Calculated properties

[OFR2] Ta3NbP4 (space group Imm2, No. 44) (remark: doubtful: it includes the strain energy of another functional's geometry): enthalpy of formation = -1.0 eV per atom
[DFT-r2SCAN] Mg2MnPd3 (space group P-3m1, No. 164) (remark: not the ground state): enthalpy of formation = -0.6 eV per atom
[DFT-PBEsol] K2IrBr6 (space group Fm-3m): enthalpy of formation = -1.1 eV per atom
[DFT-HSE06] Hf2Zr2N3 (space group C2/m, No. 12) (remark: doubtful: it includes the strain energy of another functional's geometry): enthalpy of formation = -1.6 eV per atom
[rev-vdW-DF2] Bi4As4Se8TeS3 (space group Pm): enthalpy of formation = -0.2 eV per atom
[r²SCAN+D3(BJ)-ATM] YAu8Al2 (space group C2/m, No. 12): enthalpy of formation = -0.4 eV per atom
[MS-PBEl] Cu4Zn4Al (space group I4/mmm) (remark: doubtful: it includes the strain energy of another functional's geometry): enthalpy of formation = -0.1 eV per atom
[r²SCAN+D3(BJ)-ATM+SOC] Ag2HgSnS3Te (space group Cm, No. 8) (remark: doubtful: it includes the strain energy of another functional's geometry): enthalpy of formation = -0.3 eV per atom
[DFT (LDA)] Sc8Au6InSn (space group C2/m, No. 12) (remark: doubtful: it includes the strain energy of another functional's geometry): enthalpy of formation = -0.8 eV per atom
[DFT (LDA)] Ta4Nb3 (space group R-3m) (remark: doubtful: it includes the strain energy of another functional's geometry): enthalpy of formation = 0.0 eV per atom
[DFT-r2SCAN] Sr4Cu3Pd (space group Pm) (remark: doubtful: it includes the strain energy of another functional's geometry): enthalpy of formation = -0.2 eV per atom
[BEEF-vdW] Ti6V2CN3 (space group Cm, No. 8) (remark: doubtful: it includes the strain energy of another functional's geometry): enthalpy of formation = -1.0 eV per atom
[DFT-PBEsol] Pb3Hg3SeTeS4 (space group Cm, No. 8): enthalpy of formation = -0.2 eV per atom
[DFT-r2SCAN] arsenopyrite-type RhSb2: enthalpy of formation = -0.5 eV per atom
[vdW-DF3-opt1] Ag2TeS (space group Cmc2_1, No. 36) (remark: doubtful: it includes the strain energy of another functional's geometry): enthalpy of formation = 0.0 eV per atom
[DFT-PBEsol] gamma-Ba4Ta2O9 (space group P6_3/m, No. 176): enthalpy of formation = -3.1 eV per atom
[DFT-r2SCAN] ZrMnZn4 (space group F-43m): enthalpy of formation = -0.2 eV per atom
[PET-OMat-S (machine-learned potential)] Ba6FeCoC8 (space group P-1, No. 2): enthalpy of formation = 0.0 eV per atom
[r²SCAN+D3(BJ)-ATM] Ba5SrS4O2 (space group C2/m, No. 12): enthalpy of formation = -2.5 eV per atom
[r²SCAN+D3(BJ)-ATM] TiIrCuAl (space group F-43m, No. 216): enthalpy of formation = -0.7 eV per atom
[DFT (LDA)] La2Pt4Al3Sn (space group P-4m2, No. 115) (remark: doubtful: it includes the strain energy of another functional's geometry): enthalpy of formation = -1.1 eV per atom
[r²SCAN+SOC] Pd8CuIn2 (space group C2/m, No. 12) (remark: doubtful: it includes the strain energy of another functional's geometry): enthalpy of formation = -0.3 eV per atom
[DFT-r2SCAN] Sr3MnNi2O9 (space group P-3m1): enthalpy of formation = -2.0 eV per atom
[MS-PBEl] PtGeS2Se (space group C2/m, No. 12) (remark: doubtful: it includes the strain energy of another functional's geometry): enthalpy of formation = -0.3 eV per atom
[LAK] BiSbAsP (space group P1, No. 1) (remark: doubtful: it includes the strain energy of another functional's geometry): enthalpy of formation = 0.1 eV per atom
[BEEF-vdW] Ti8Ge4AlSnPb2 (space group C2/m, No. 12) (remark: doubtful: it includes the strain energy of another functional's geometry): enthalpy of formation = -0.2 eV per atom
[DFT-PBEsol] SrAuAg (space group P-6m2): enthalpy of formation = -0.5 eV per atom
[DFT-r2SCAN] InGaN2 (space group Pmc2_1, No. 26): enthalpy of formation = -0.3 eV per atom
[PET-OMat-S+D3(BJ) (machine-learned potential)] Zr2BrCl3I4 (space group P1): enthalpy of formation = -1.6 eV per atom
[DFT-HSE06] Bi2CuO4 (space group P4/ncc, No. 130) (remark: not the ground state; doubtful: it includes the strain energy of another functional's geometry): enthalpy of formation = -1.0 eV per atom
[DFT-r2SCAN] RhMn2NiSe8 (space group C2/m, No. 12) (remark: not the ground state; doubtful: it includes the strain energy of another functional's geometry): enthalpy of formation = -0.5 eV per atom
[DFT-r2SCAN] BaSrLa2F10 (space group I4/mmm, No. 139): enthalpy of formation = -4.4 eV per atom